Computed values

* Ba2MgP2 (space group Ibam), at 600 K: r²SCAN+rVV10 frequency below which heat is carried in 100 nm grains (50%) 45 cm-1, frequency below which heat is carried in 100 nm grains (90%) 181 cm-1
* wolframite-type magnesium tungstate (space group P2/c): r²SCAN (remark: without LO-TO splitting) highest zone-center phonon 921 cm⁻¹; vs experiment: highest zone-centre phonon 916.8 cm⁻¹ (wolframite, 298 K, highest Raman-active mode, Ag; infrared modes not listed, Raman spectroscopy)
* Fe2(HPO3)3 (iron(III) phosphite) (space group P63/m): r²SCAN+U highest phonon frequency 2519 cm-1, mean phonon frequency 649 cm-1, Debye temperature of the mean phonon frequency 1244 K, widest phonon gap 1270 cm-1, zero point energy 120.6 meV/atom, isochoric specific heat at 298 K 0.701 J/(g K)
* K2NdP5O15 (space group Cc): r²SCAN (remark: signs depend on the cell's orientation) piezoelectric strain coefficient (d31) -1.6 pC/N, piezoelectric strain coefficient (d32) 2.1 pC/N, piezoelectric strain coefficient (d33) 0.5 pC/N, piezoelectric strain coefficient (d35) 1.0 pC/N
* AgPF6 (space group Fm-3m): r²SCAN nearest neighbours (P–F) 1.62 Å, nearest neighbours (Ag–F) 2.45 Å
* BiCd4O(BO3)3 (space group Cm): r²SCAN refractive indices for light polarised (at θ = 25° from z and φ = 180° from x) 1.973, refractive indices for light polarised (along b) 2.004, refractive indices for light polarised (at θ = 65° from z and φ = 0° from x) 2.020
* As2O5 (arsenic pentoxide) (space group P212121), holes in the valence band: HSE06 + SOC (remark: The holes are so heavy that they may hop rather than move in bands, which the calculation assumes) Seebeck coefficient at 900 K (doping 1e+18 per cm³) 820 μV/K, Seebeck coefficient at 900 K (doping 1e+19 per cm³) 622 μV/K, Seebeck coefficient at 900 K (doping 1e+20 per cm³) 423 μV/K, Seebeck coefficient at 900 K (doping 1e+21 per cm³) 221 μV/K
* layered double perovskite La2CuSnO6: r²SCAN mean on site force constant (La) 175 N/m, mean on site force constant (Cu) 191 N/m, mean on site force constant (Sn) 430 N/m, mean on site force constant (O) 160 N/m
* Ca4MgSi2N6 (space group Fddd), at 300 K: r²SCAN median free path (heat carriers) 4.7 nm, median speed (heat carriers) 3.4 km/s, median lifetime (heat carriers) 1.5 ps
* SrAl2Si2O8 (strontium aluminosilicate) (space group C2/c), electrons as charge carriers: r²SCAN + SOC Seebeck coefficient at 600 K (doping 1e+18 per cm³) -486 μV/K, Seebeck coefficient at 600 K (doping 1e+19 per cm³) -290 μV/K, Seebeck coefficient at 600 K (doping 1e+20 per cm³) -118 μV/K
* infinite-layer CaCuO2, at 600 K: r²SCAN frequency below which heat is carried (50%) 140 cm-1, frequency below which heat is carried (90%) 322 cm-1
* CaBi2HfO6 (space group R3), holes in the valence band: r²SCAN + SOC (remark: The holes are so heavy that they may hop rather than move in bands, which the calculation assumes) highest power factor over relaxation time (300 K) 11 ×10¹⁰ W/(m K² s), highest power factor over relaxation time (600 K) 9.3 ×10¹⁰ W/(m K² s), highest power factor over relaxation time (900 K) 9.7 ×10¹⁰ W/(m K² s)
* tetragonal silicon disulfide (space group I-42d): r²SCAN highest phonon frequency 588 cm-1, highest longitudinal phonon frequency at gamma 583 cm-1, mean phonon frequency 306 cm-1, Debye temperature of the mean phonon frequency 586 K, widest phonon gap 45 cm-1, zero point energy 56.8 meV/atom
* 6H-rubidium manganese trichloride: r²SCAN+U+rVV10 and HSE06 (remark: has imaginary modes) static dielectric constant 9.3
* Hg3Se2Cl2 (space group I213): r²SCAN+rVV10 highest phonon frequency 224 cm-1, highest longitudinal phonon frequency at gamma 223 cm-1, mean phonon frequency 109 cm-1, Debye temperature of the mean phonon frequency 210 K, widest phonon gap 25 cm-1, zero point energy 20.3 meV/atom
* Li2GeF6 (lithium hexafluorogermanate) (space group P321): r²SCAN largest shear thickness coupling k2 0.4 %, largest clamped film e31f 0.15 C/m², largest harvesting figure 0.39 GPa
* Sr2SeO5 (space group I4mm): r²SCAN powder d 0.59 pm/V, largest d with pump and harmonic polarised alike 0.63 pm/V, Miller ratio 0.062 pm/V
* Ca2Pt3ZnSi4 (space group P-4m2): r²SCAN plasma energy 5.3 eV, root mean square Fermi speed 0.72 ×10⁶ m/s, states of both spins at Fermi level 0.36 per eV per atom, electron phonon coupling lambda 0.56, transport electron phonon coupling 0.58, phonon energy below which half of the transport coupling lies 10 meV
* CsNbO3 (cesium niobate) (space group P21/c), at 600 K: r²SCAN frequency below which heat is carried (50%) 59 cm-1, frequency below which heat is carried (90%) 639 cm-1
* Ni3B (trinickel boride) (space group Pnma), at 600 K: r²SCAN (remark: metallic, and in good metals electrons carry most of the heat; by r2SCAN, their part is 43 W/(m K) at 300 K; the lattice part leaves out scattering by electrons, so may be too high) lattice thermal conductivity 3.4 W/(m K), isotopically pure lattice thermal conductivity 3.5 W/(m K), lattice thermal conductivity in 100 nm grains 2.9 W/(m K), lattice thermal diffusivity 0.80 mm²/s, isochoric heat capacity 4.31 MJ/(m³ K), heat capacity weighted anharmonic linewidth percent of frequency 3.9
* antifluorite rubidium sulfide (space group Fm-3m), at 300 K: r²SCAN+rVV10 median free path (heat carriers) 27 nm, median speed (heat carriers) 1.6 km/s, median lifetime (heat carriers) 13 ps
* Na2PdF4 (space group P21/c), holes in the valence band: r²SCAN + SOC Seebeck coefficient at 300 K (doping 1e+18 per cm³) 743 μV/K, Seebeck coefficient at 300 K (doping 1e+19 per cm³) 544 μV/K, Seebeck coefficient at 300 K (doping 1e+20 per cm³) 346 μV/K, Seebeck coefficient at 300 K (doping 1e+21 per cm³) 148 μV/K
* BiInS2 (space group C2/m), electrons as charge carriers: HSE06 + SOC highest power factor over relaxation time (300 K) 10 ×10¹⁰ W/(m K² s), highest power factor over relaxation time (600 K) 24 ×10¹⁰ W/(m K² s), highest power factor over relaxation time (900 K) 32 ×10¹⁰ W/(m K² s)
* Zn4V2O9 (space group P21): r²SCAN electron Frohlich coupling 5.88, hole Frohlich coupling 5.90, mean longitudinal polar phonon 52 meV